Computed values

Within PBEsol ΔSCF on r2SCAN geometries, an O atom (bonded to 4 Hf at 2.16 to 2.30 Å; 4.6 Å into the monoclinic HfO2(001) from the electrode's outer plane) in a stack of m-phase HfO2(001) contacted on both sides by TaN(001) (remark: atoms' shifts narrowly missed their lab check; one small model of the interface; the stack has a lower, rebuilt form; the shift's zero is unsure by a few tenths of an eV) is found to have a core-level O 1s binding-energy shift (relative to the mean line 3 to 5.5 Å from the metal in the monoclinic HfO2(001)) of -0.05 eV, an initial-state part of the O 1s shift (relative to the mean line 3 to 5.5 Å from the metal in the monoclinic HfO2(001)) of 0.05 eV and a final-state (screening) part of the O 1s shift (relative to the mean line 3 to 5.5 Å from the metal in the monoclinic HfO2(001)) of -0.10 eV.

Within PBEsol ΔSCF on r2SCAN geometries, a nitrogen–vacancy defect pair (N_O–V_O) in monoclinic zirconia (charge +1, on the O site with 3 Zr at 2.05 to 2.16 Å and the O site with 4 Zr at 2.15 to 2.27 Å, atom: O with 4 Zr at 2.04 to 2.32 Å, 4.1 Å from the defect) (remark: such values missed their lab check) is found to have a core-level O 1s binding-energy shift (relative to the same site in the perfect crystal) of 0.49 eV and a core-level O 1s binding-energy shift (relative to the mean over O's sites in the perfect crystal) of 0.71 eV.

An O atom (bonded to 2 Si at 1.63 to 1.64 Å with an angle of 132°; 2.5 Å from the defect's centre; 2.8 Å into the amorphous SiO2 from the interface) at an O vacancy (charge 0; 2.7 Å into the amorphous SiO2 from the interface) in a stack of SiO2 on Si0.75Ge0.25(001) strained to Si was studied in PBEsol ΔSCF on HSE06 geometries (remark: atoms' shifts narrowly missed their lab check; one small model of the interface; the alloy is an ordered stand-in), where its core-level O 1s binding-energy shift (relative to the same atom without the defect) equals -0.31 eV, its initial-state part of the O 1s shift (relative to the same atom without the defect) equals -0.05 eV and its final-state (screening) part of the O 1s shift (relative to the same atom without the defect) equals -0.26 eV.

Within r2SCAN ΔSCF, an added O atom (bonded to 5 Ti at 2.05 to 2.26 Å; in the electrode's outer plane) at O on N's site (in the electrode's outer plane) in a stack of amorphous HfO2 capacitor with TiN(001) electrodes (remark: atoms' shifts narrowly missed their lab check; one small model of the interface; the stack has a lower, rebuilt form; the shift's zero is unsure by a few tenths of an eV) is found to have a core-level O 1s binding-energy shift (relative to the mean line 3 to 5.5 Å from the metal in the amorphous HfO2 without the defect) of -0.69 eV.

Mg on Hf's site in monoclinic HfO2 (P21/c) (charge -2, atom: O with 2 Hf at 1.99 to 2.07 Å and 1 Mg at 2.07 Å, 2.1 Å from the defect) was studied in r2SCAN ΔSCF (remark: such values missed their lab check), where its core-level O 1s binding-energy shift (relative to the same site in the perfect crystal) equals -0.97 eV, its core-level O 1s binding-energy shift (relative to the mean over O's sites in the perfect crystal) equals -1.22 eV, its initial-state part of the O 1s shift (relative to the same site in the perfect crystal) equals -1.01 eV and its final-state (screening) part of the O 1s shift (relative to the same site in the perfect crystal) equals 0.04 eV.

Within PBEsol ΔSCF on r2SCAN+rVV10 geometries, an O atom (in ClMoO2; bonded to Mo, and to Cu of the surface; one of 2 alike) of the adsorbed product of the step MoO2Cl2 → MoO2Cl* + Cl* on adsorbate-free Cu (111) facet (coverage 1.14 per nm²) (remark: not checked against measurements; the product may have lower forms) is found to have a core-level O 1s binding-energy shift (relative to O bonded to Mo in gaseous MoO2Cl2, after adding the adsorbate-free surface's work function) of -3.29 eV.

An O atom (of a hydroxyl; neighbours Zn at 1.97 Å (which has 4 O), In at 2.16 Å (3 O), In at 2.55 Å (6 O); H at 0.968 Å; 0.97 Å from the defect) at interstitial H (charge -1; as a hydroxyl; nearest metals Zn at 2.4 Å, In at 2.6 Å, In at 3.0 Å, Ga at 3.2 Å and Ga at 3.2 Å) in low-density a-InGaZnO4 model with ρ = 5.24 g·cm⁻³ was studied in r2SCAN ΔSCF (remark: a learned potential made the glass; metals trap two of the electrons, and in HSE06 such forms are almost never as stable as charge +1; includes a lasting rearrangement of the glass; without the cell's charged background, about 0.2 eV higher per unit of positive charge), where its core-level O 1s binding-energy shift (relative to its element's mean in the defect-free film) equals 1.48 eV.

Within PBEsol ΔSCF on HSE06 geometries, an O atom (bonded to 1 Al at 1.83 Å and 3 Hf at 2.12 to 2.30 Å; 2.6 Å from the defect's centre; 0.6 Å into the amorphous HfO2 from the interface) at an O vacancy (charge -2; 0.5 Å into the amorphous Al2O3 from the interface) in a stack of bilayer of a-HfO2 on top of a-Al2O3 (remark: atoms' shifts narrowly missed their lab check; one small model of the interface) is found to have a core-level O 1s binding-energy shift (relative to the same atom without the defect) of -0.12 eV, an initial-state part of the O 1s shift (relative to the same atom without the defect) of 0.10 eV and a final-state (screening) part of the O 1s shift (relative to the same atom without the defect) of -0.22 eV.